DFT-r2SCAN predicts that Co2Hf3 (space group C2/m, no. 12) has a nearest neighbours (Hf–Co) of 2.52 Å.
r2SCAN+rVV10 gives TiCrS4 (space group P2/m, no. 10) a nearest neighbours (Cr–S) of 2.37 Å and a nearest neighbours (Ti–S) of 2.39 Å.
r2SCAN+rVV10 gives RuTl2KCl6 (space group Pmmn, no. 59) a nearest neighbours (Ru–Cl) of 2.35 Å, a nearest neighbours (K–Cl) of 2.97 Å and a nearest neighbours (Tl–Cl) of 3.17 Å.
DFT-r2SCAN gives ScIr2Al (space group Fm-3m) a nearest neighbours (Ir–Al) of 2.68 Å and a nearest neighbours (Sc–Ir) of 2.68 Å.
r2SCAN+rVV10 predicts that C2H10O3S (space group P21/c) has a nearest neighbours (H–O) of 0.98 Å, a nearest neighbours (C–H) of 1.09 Å and a nearest neighbours (O–S) of 1.53 Å.
DFT-r2SCAN predicts that Pt2Ba5 (space group C2/c, no. 15) has a nearest neighbours (Ba–Pt) of 3.14 Å.
r2SCAN+rVV10 gives Ca3BrCl5 (space group Cmmm) a nearest neighbours (Ca–Cl) of 2.71 Å and a nearest neighbours (Ca–Br) of 2.85 Å.
DFT-r2SCAN predicts that Zn2NiCa3 (space group Pnma, no. 62) has a nearest neighbours (Ni–Zn) of 2.43 Å and a nearest neighbours (Ca–Ni) of 2.96 Å.